Q: What does PET-MAD-S 1.6 (machine-learned potential) give for Nb2PtAl3 (P63/mmc, no. 194) (remark: without LO-TO splitting)?
A: The top zone-centre optical mode is 545 cm^-1.

Q: What does PET-OMAD-S (machine-learned potential) give for TiRuRhAl (F-43m, no. 216) (remark: without LO-TO splitting)?
A: The top zone-centre optical mode is 320 cm^-1.

Q: What does MACE-MPA-0 (machine-learned potential) give for LaSc2Al3 (P4/mmm, no. 123) (remark: without LO-TO splitting)?
A: The top zone-centre optical mode is 262 cm^-1.

Q: What does PET-MAD-S 1.6 (machine-learned potential) give for Rh4Pt5 (I4/mmm, no. 139) (remark: without LO-TO splitting)?
A: The top zone-centre optical mode is 195 cm^-1.

Task: estimate the PET-OMat-S (machine-learned potential) result for Ta4WMn5 (P4/mmm) (remark: without LO-TO splitting).
Answer: top zone-centre optical mode 281 cm^-1

Q: What does PBEsol give for SrCoSi (P4/nmm, no. 129) (remark: without LO-TO splitting)?
A: The top zone-centre optical mode is 399 cm^-1.

Task: estimate the PBEsol result for RuNiCu2 (R3m, no. 160) (remark: without LO-TO splitting).
Answer: top zone-centre optical mode 284 cm^-1

Q: What does MEAM (force field) give for Pt7Cu4 (P-1, no. 2) (remark: without LO-TO splitting)?
A: The top zone-centre optical mode is 189 cm^-1.

Q: What does PBEsol give for SrLaTeSe (R3m, no. 160) (remark: without LO-TO splitting)?
A: The top zone-centre optical mode is 162 cm^-1.

Task: estimate the PET-OMat-S (machine-learned potential) result for LaPdGeP (P4/nmm, no. 129) (remark: without LO-TO splitting).
Answer: top zone-centre optical mode 365 cm^-1

Task: estimate the MACE-MPA-0 (machine-learned potential) result for Ta3Te4 (P63/m, no. 176) (remark: without LO-TO splitting).
Answer: top zone-centre optical mode 177 cm^-1

Task: estimate the PBEsol result for Zr5C4 (R-3m, no. 166) (remark: without LO-TO splitting).
Answer: top zone-centre optical mode 630 cm^-1

Task: estimate the MACE-MPA-0 (machine-learned potential) result for BaMn2PAs (I4mm, no. 107) (remark: without LO-TO splitting).
Answer: top zone-centre optical mode 327 cm^-1

Task: estimate the PBEsol result for Nb8Pd (Fmmm, no. 69) (remark: without LO-TO splitting).
Answer: top zone-centre optical mode 215 cm^-1

Q: What does PET-OMat-S (machine-learned potential) give for NiAu5 (C2/m, no. 12) (remark: without LO-TO splitting)?
A: The top zone-centre optical mode is 191 cm^-1.

Q: What does PBEsol give for Ag4In5 (C2/m, no. 12) (remark: without LO-TO splitting)?
A: The top zone-centre optical mode is 171 cm^-1.